## reaction TiNBr* + H* → TiN* + HBr* on N/Ti-terminated TiN(100)
harmonic transition-state theory on r2SCAN+rVV10//rev-vdW-DF2 results
remark: the same calculation in rev-vdW-DF2 missed its lab check on barriers; freeing the products takes more than this barrier; only an estimate, as no saddle converged; a reactant or product has no intact minimum
log10 of the forward rate constant in site⁻¹ s⁻¹ at 200 °C and unit coverages: -13.6
log10 of the forward rate constant in site⁻¹ s⁻¹ at 300 °C and unit coverages: -9.0
log10 of the forward rate constant in site⁻¹ s⁻¹ at 400 °C and unit coverages: -5.8

## bare amorphous HfO2, reaction aniline → NHPh* + H* (by N-H scission), 1.19 nm² cell, gas at 10 Pa
transition-state theory on optB88-vdW//r2SCAN+rVV10 results
remark: r2SCAN+rVV10 missed its lab check on sticking probabilities; one patch of a glass that a learned potential made
Arrhenius activation energy of the surface reaction starting from the adsorbed state at 250 °C: 0.47 eV
log10(k/s⁻¹) from the adsorbed state at 250 °C: 8.6
log10 of the reverse rate constant in s⁻¹ at 250 °C: 9.7
log10 of the forward turnover frequency in s⁻¹ at 250 °C, neglecting the reverse reaction: 4.4